DFT results

When Sn₄CdTe₅ (I4/m, no. 87) is calculated with PET-OMat-S (machine-learned potential) (remark: without LO-TO splitting), the highest-frequency Γ mode without LO–TO splitting is 101 cm^-1.

When Sr2ZrSnO6 (Pm) is calculated with HSE (remark: without LO-TO splitting), the highest-frequency Γ mode without LO–TO splitting is 766 cm^-1.

When RbHI₂ (I4/mcm, no. 140) is calculated with GGA-PBEsol (remark: without LO-TO splitting), the highest-frequency Γ mode without LO–TO splitting is 899 cm^-1.

When Sc₄O₄I₃Br (Cm, no. 8) is calculated with rVV10 (remark: without LO-TO splitting), the highest-frequency Γ mode without LO–TO splitting is 557 cm^-1.

When LiAg₃I₄ (I4̄2m, no. 121) is calculated with PET-OMAD-S (machine-learned potential) (remark: without LO-TO splitting), the highest-frequency Γ mode without LO–TO splitting is 272 cm^-1.

When CdSnGeZnO4 (Pm) (+4.5% shear strain between [010] and [001]) is calculated with r²SCAN (remark: without LO-TO splitting), the highest-frequency Γ mode without LO–TO splitting is 618 cm^-1.

We ran GGA-PBEsol on Ta₂TiSi₃C₆ (P3m1, no. 156) (remark: without LO-TO splitting) and found that its highest-frequency Γ mode without LO–TO splitting is 769 cm^-1.

We ran HSE on PdSn (P6₃/mmc, no. 194) (remark: without LO-TO splitting) and found that its highest-frequency Γ mode without LO–TO splitting is 183 cm^-1.

We ran r2SCAN+rVV10 on TiMnTe₄ (P3̄m1, no. 164) (at 0.5 GPa) (remark: without LO-TO splitting) and found that its highest-frequency Γ mode without LO–TO splitting is 275 cm^-1.

We ran GGA-PBEsol on BaGa2 (Fd-3m) (remark: without LO-TO splitting) and found that its highest-frequency Γ mode without LO–TO splitting is 161 cm^-1.

We ran r²SCAN on In₄Al₃As₂Sb₅ (R3m, no. 160) (+3% uniaxial strain along [0001], other dimensions held) (remark: without LO-TO splitting) and found that its highest-frequency Γ mode without LO–TO splitting is 333 cm^-1.

When ZrTeS₄ (P2/m, no. 10) (+3.6% shear strain between [100] and [010]) is calculated with HSE06+D3 (remark: without LO-TO splitting), the highest-frequency Γ mode without LO–TO splitting is 328 cm^-1.

We ran GGA-PBEsol on VCoGe (P6₃/mmc, no. 194) (-1.6% biaxial strain in the (0001) plane) (remark: without LO-TO splitting) and found that its highest-frequency Γ mode without LO–TO splitting is 325 cm^-1.

When Na2CsNbO4 (I-42m) is calculated with r2SCAN+D3(BJ) (remark: without LO-TO splitting), the highest-frequency Γ mode without LO–TO splitting is 812 cm^-1.

When LaAu2Ga2 (I4/mmm) is calculated with SOGGA (remark: without LO-TO splitting), the highest-frequency Γ mode without LO–TO splitting is 236 cm^-1.

We ran SevenNet-l3i5 (machine-learned potential) on LaAgIn₅ (P4/mmm, no. 123) (remark: without LO-TO splitting) and found that its highest-frequency Γ mode without LO–TO splitting is 107 cm^-1.

When Li₂SnF₆ (P3̄1m, no. 162) is calculated with r²SCAN (remark: without LO-TO splitting), the highest-frequency Γ mode without LO–TO splitting is 572 cm^-1.

When InGa6P7 (I-4m2) is calculated with r²SCAN (remark: without LO-TO splitting), the highest-frequency Γ mode without LO–TO splitting is 387 cm^-1.

When SrTiPt2Ga (I-4m2) (-0.5% biaxial strain in the (001) plane) is calculated with HISS (remark: without LO-TO splitting), the highest-frequency Γ mode without LO–TO splitting is 244 cm^-1.

When CaHfO₃ (C2/m, no. 12) is calculated with r²SCAN (remark: without LO-TO splitting), the highest-frequency Γ mode without LO–TO splitting is 684 cm^-1.

When HfTiPd2W2 (Imm2) (+2.25% uniaxial strain along [010], other dimensions held) is calculated with r²SCAN (remark: without LO-TO splitting), the highest-frequency Γ mode without LO–TO splitting is 272 cm^-1.

When HfZr₂ (P6/mmm, no. 191) (-1.5% biaxial strain in the (0001) plane, other dimensions held) is calculated with AM05 (remark: without LO-TO splitting), the highest-frequency Γ mode without LO–TO splitting is 178 cm^-1.

We ran HSE on TaW₃ (Immm, no. 71) (remark: without LO-TO splitting) and found that its highest-frequency Γ mode without LO–TO splitting is 223 cm^-1.

We ran GGA-PBEsol on TaIrCoNi (I4̄m2, no. 119) (on the lattice of TaIrPtNi) (remark: without LO-TO splitting) and found that its highest-frequency Γ mode without LO–TO splitting is 165 cm^-1.

When Ca₂LaNbO₆ (R3, no. 146) (at 16 GPa) is calculated with r²SCAN (remark: without LO-TO splitting), the highest-frequency Γ mode without LO–TO splitting is 781 cm^-1.

We ran Stillinger-Weber (force field) on CdZn₆Te₇ (R3m, no. 160) (remark: without LO-TO splitting) and found that its highest-frequency Γ mode without LO–TO splitting is 276 cm^-1.

When orthorhombic IrSi is calculated with GGA-PBEsol (remark: without LO-TO splitting), the highest-frequency Γ mode without LO–TO splitting is 436 cm^-1.

When HgCdZn2Te4 (P-4m2) is calculated with GGA-PBEsol (remark: without LO-TO splitting), the highest-frequency Γ mode without LO–TO splitting is 184 cm^-1.

We ran GGA-PBEsol on ZrMo₂O₈ (C2/c, no. 15) (-2.25% uniaxial strain along [001], other dimensions held) (remark: without LO-TO splitting) and found that its highest-frequency Γ mode without LO–TO splitting is 1004 cm^-1.

When Y4Te3 (R-3m) is calculated with GGA-PBEsol (remark: without LO-TO splitting), the highest-frequency Γ mode without LO–TO splitting is 190 cm^-1.

When CeIr (P6₃/mmc, no. 194) is calculated with HSE (remark: without LO-TO splitting), the highest-frequency Γ mode without LO–TO splitting is 181 cm^-1.

We ran GGA-PBEsol on Ti₂NbNi (P4/mmm, no. 123) (remark: without LO-TO splitting) and found that its highest-frequency Γ mode without LO–TO splitting is 264 cm^-1.